DFT results

compound	space group	case	method	remark	E_f [eV/atom]	measured
rhombohedral Au3Ba2Sb3O8	R32, no. 155	-	TPSS	doubtful: it includes the strain energy of another functional's geometry	-1.02	-
orthorhombic Ga2InAs3	Imm2, no. 44	-	PET-OMAD-S (machine-learned potential)	-	-0.26	-
cubic ordered Nb0.5Ta0.5Mo	Fm-3m, no. 225	-	PBEsol	-	-0.16	-
trigonal Al2Ta3Ti3C4	P-3m1, no. 164	-	rSCAN	doubtful: it includes the strain energy of another functional's geometry	-0.85	-
rhombohedral Ga3In4As7	R3m, no. 160	R3m chemical order, 14% hetero-pairs	PBE	-	-0.26	-
tetragonal GaSc2YN4	I4/mmm, no. 139	-	PBEsol	-	-1.45	-
cubic ordered Ga0.5Al0.5Ni	Fm-3m, no. 225	-	r²SCAN	-	-0.52	-
ZrPdSi2	Pmc21	-	PBEsol	-	-0.58	-
tetragonal Al3PAs2	I-4m2, no. 119	-	PBE+D3(BJ)	-	-0.47	-
trigonal MoTaSeSTe2	P3m1, no. 156	-	rev-vdW-DF2	-	-0.55	-
cubic FeLaS3	Pm-3m, no. 221	-	LDA	-	-1.26	-
Ga3InAs4	P3m1	-	PBEsol	-	-0.25	-
ScInY2O6	R3	-	SevenNet-l3i5+D3(BJ) (machine-learned potential)	-	-3.11	-
rhombohedral PbMgSSe	R3m, no. 160	-	PBEsol	doubtful: it includes the strain energy of another functional's geometry	-0.90	-
orthorhombic Al3B5N8	Pmm2, no. 25	-	PET-OMat-S (machine-learned potential)	doubtful: it includes the strain energy of another functional's geometry	-0.89	-
Zr3N2	R-3m	-	PBEsol	doubtful: it includes the strain energy of another functional's geometry	-1.77	-
orthorhombic Li3PSeS3	Aem2, no. 39	-	PBE	-	-0.89	-
B4N3P	Pmm2	-	PBE+D3(BJ)	-	-0.52	-
orthorhombic ordered InP0.375As0.625	Amm2, no. 38	Amm2 chemical order, 54% hetero-pairs	SevenNet-0 (machine-learned potential)	-	-0.22	-
monoclinic ordered Pd2Ge0.5Si0.5	C2/m, no. 12	-	PBEsol	-	-0.56	-
trigonal CdF2	P3_121, no. 152	-	PBEsol+D3(BJ)	-	-2.06	CdF2 (C1 (fluorite), Fm-3m): formation enthalpy = -700.4 kJ/mol (298.15 K)
ZrTaGe2	R-3m	-	PET-OMat-S (machine-learned potential)	-	-0.35	-
cubic CdMn	Pm-3m, no. 221	-	MACE-MPA-0 (machine-learned potential)	not the ground state	0.27	-
rhombohedral CoRu	R-3m, no. 166	-	r²SCAN	not the ground state; doubtful	0.23	-